DFT results

NiSi (Pnma), Al_Si–Al_Si defect pair, MnP prototype, 96-site cell, d_pair = 2.98 Å, d_sites = 3.16 Å, 2 host atoms neighboring both defects / PBEsol on rescaled r²SCAN geometries (remark: not checked against measurements) / pair binding energy (positive when binding is favorable) 0.008 eV
ordered Hf₀.₅Zr₀.₅O₂ (Pc), Sc_Hf-V_O complex, O site, 2 Hf + 1 Zr neighbours at a mean 2.11 Å, net moment 1 μB at charge +2 and 0 μB at charge +1 / DFT-r2SCAN (remark: one charge would lose its carrier to a band; such barriers missed their lab check, and real ones can be far lower) / classical e⁻ capture barrier (CCD curve crossing, q_initial = +2) 2.40 eV
Ta(CH3C(CH2)(CH3)N) adsorbed on Si-terminated TaSi2(10-12) precovered with 15.7 Si per nm², cell cross-section 1.53 nm^2 / rev-vdW-DF2 (remark: the surface itself rearranges; the layer has a lower arrangement that the search missed; the layer is metastable) / shortest adsorbate-to-substrate Ta–Si bond distance 2.59 Å / nearest-neighbour distance from adsorbate Ta to surface Ta 3.32 Å / shortest adsorbate-to-substrate C–Si bond distance 1.91 Å / d_max(C-C) within the adsorbate 1.55 Å / intra-adsorbate Ta–N bond length 1.82 Å / intra-adsorbate C–N bond length 1.43 Å
monoclinic HfO₂ (P2₁/c), B_Hf, charge state +3, off-site B (interstitial–vacancy-like), free-carrier scattering neglected, defect concentration 1×10²⁰ cm⁻³, directionally averaged / r²SCAN + T-matrix and Boltzmann transport (remark: this method missed its lab check on dopants that give free carriers; the host's anharmonic force constants fit less well than usual) / lattice thermal conductivity at room temperature with defect scattering from the mass difference only 12.2 W/mK
antipolar o-HfO₂ (Pbca) with 12.5% Ho cation substitution compensated by 3.12% vacancies on the O sublattice, stress-free, Hf₂₈Ho₄O₆₂ SQS supercell, one configuration / r²SCAN+rVV10 / cell volume normalized per cation site 33.75 Å^3
TS for the homogeneous vapor-phase exchange of ligands that converts MoOCl₃ and SiH₂Cl₂ into MoH(O)Cl₂ and SiHCl₃, doublet reaction channel / ωB97X-D3(BJ) / imaginary-mode wavenumber (magnitude) 86 1/cm / d(Mo–Si) of the additional bond between the reactants 3.05 Å / MBO of the extra Mo–Si bond between the two reactants 0.23 / sum of Hirshfeld charges on the atoms of the first reactant 0.01 e / summed atomic spin populations Σρ_spin of the reactant 1 fragment 0.99
tetragonal (P42/nmc) HfO₂ co-doped with 3.12 at.% Sr and 3.12 at.% Mo (cation basis), stress-free, Hf₃₀SrMoO₆₄ SQS supercell, one configuration / r²SCAN+rVV10 (remark: the tetragonal cell is distorted, and is tetragonal only on average) / average effective coordination number of Sr 7.8 / average bond length lav of Sr 2.428 Å / average effective coordination number of Hf 6.5 / average bond length lav of Hf 2.131 Å / average effective coordination number of Mo 4.0 / average bond length lav of Mo 1.798 Å
the aqueous cleavage of the Sc-O bond of ScF2(H2O)-OSc(OH)2(H2O) (a cluster model of Sc2O3) by OH⁻, 3 further explicit waters, etchant at 1 mol/L, hydrolysis / PBE0-D3(BJ)/SMD//B3LYP-D4 (remark: this method missed its lab check; includes the metal's uptake of water; the metal may hold too few waters; forms with a further bridge, which can be much lower, were left out) / relative free energy of the transition state with respect to the separated reactants, Sc-O scission and H transfer at 25 °C -46.0 kJ mol⁻¹ / ΔGPC relative to isolated reactants (T = 25 °C) -61.7 kJ mol⁻¹
amorphous indium gallium oxide with an atomic In:Ga ratio of 2:1, O atom (bonded to 2 In and 1 Ga; 3.87 Å from the defect) at an O vacancy (charge 0; the missing O was bonded to 4 In; nearest metals In at 1.7 Å, In at 1.9 Å, In at 2.3 Å, In at 2.4 Å and Ga at 3.5 Å) / HSE06 on r²SCAN geometries (remark: such values missed their lab check; a learned potential made the glass; it may ionize in a larger cell) / oxygen-17 quadrupolar coupling C_Q 5.76 MHz
ZrSiO₄ (I4₁/amd), Y_Zr-Hᵢ complex, charge -1, spin 1/2, about C1 symmetry, nucleus: O with 1 Si at 1.61 Å and 2 Zr at 2.18 to 2.20 Å, 2.2 Å from the atom with the most spin / DFT-HSE06 (remark: this charge is never the stable one) / oxygen-17 hyperfine interaction tensor eigenvalue closest to zero 1.65 MHz / intermediate-magnitude principal value of the ¹⁷O hyperfine tensor 7.96 MHz / ¹⁷O HFC principal value Aii (greatest in magnitude) 8.39 MHz / core correction A1c to the ¹⁷O Fermi-contact hyperfine coupling 0.86 MHz
am-InGaZnO₄ with a surface OH concentration of 6.9 per nm², Hf atom (bonded to 4 N, and to O of the surface) of intact adsorbed Hf(NEtMe)4, 0.43 nm⁻² coverage / HSE06 ΔSCF on r²SCAN+rVV10 geometries (remark: not checked against measurements; one small patch, and a learned potential made the glass; the surface is metastable, as it has a lower form; at best metastable, as a reacted form is lower; less sure for a transition metal in a compound) / ΔBE(Hf 4f7/2) vs. Hf bonded to 4 N in Hf(NEtMe)4(g) 0.11 eV
bare (110)-oriented GaP substrate, etch step *PH2 + *PH → *P + PH3(g) (PH3 forming from PH2 and a neighbouring PH; once the site has reacted with 3 HBr), supercell cross-section 1.25 nm² / r²SCAN+rVV10 (remark: not checked against measurements; other bonds change too; the initial surface may have a lower form) / reaction energy (to the separated products, at the best site found) 0.81 eV
OsSi (Pm-3m), free-standing (100) nanofilm (thickness 1.91 nm), conduction along [010] at 300 K, 13 layers of atoms, each face ending in silicon / DFT-r2SCAN (remark: not checked against measurements; magnetic here, unlike the bulk, perhaps spuriously; functionals differ widely on its moments; another spin state competes) / ballistic-limit G/W 13.4 G₀/nm / specific ballistic conductance Gb/A 0.542 ×10¹⁵ S/m² / Sharvin conductance per unit area relative to the bulk value 1.25 / CRTA conductivity divided by the bulk value at identical τ 0.695 / percentage of ballistic conductance from the spin channel that dominates transport 50 %
oxygen interstitial close to the amorphous ZrO₂/amorphous Al₂O₃ interface, 1.5 Å from interface 1 in the amorphous Al₂O₃ layer, with 1 Al and 3 Zr nearest neighbors at charge +2 versus 3 Al and 1 Zr at charge -2 / TASK (remark: one site in one model; a metastable level in HSE06; the glass itself may hold the carrier; includes a wider rearrangement of the stack; not converged with the cell's size; the same calculation in HSE06 missed its lab check) / ε(-1/-2) − E_VBM, a-ZrO₂ 0.09 eV
A-La₂O₃, Si_La-Y_La complex, charge 0, spin 1/2, about Cs symmetry, nucleus: La with 7 O at 2.35 to 2.75 Å, 6.64 Å from the atom with the most spin, mean of 2 alike / DFT-HSE06 (remark: this charge is never the stable one; the isotropic part lacks core polarization) / A_iso(¹³⁹La) 13.5 MHz / b(¹³⁹La) (A∥ = a_iso + 2b) -0.22 MHz
amorphous indium gallium oxide with an atomic In:Ga ratio of 1:5, O atom (bonded to 3 Ga; 2.64 Å from the defect) at an O vacancy (charge +2; the missing O was bonded to 4 Ga; nearest metals Ga at 2.1 Å, Ga at 2.3 Å, Ga at 2.4 Å, Ga at 2.7 Å and Ga at 3.1 Å) / DFT-r2SCAN (remark: not checked against measurements; a learned potential made the glass; includes a lasting rearrangement of the glass; without the cell's charged background, about 0.2 eV higher per unit of positive charge; with the core hole its sign may differ) / O 1s BE shift (initial state only) vs. mean O BE of the defect-free film 0.66 eV / change in the atom's initial-state O 1s binding energy on introducing the defect 0.33 eV